DFT results

- orthorhombic Ir3RhTa4 (#47): r2SCAN meta-GGA C44 136 GPa, C55 137 GPa, C66 135 GPa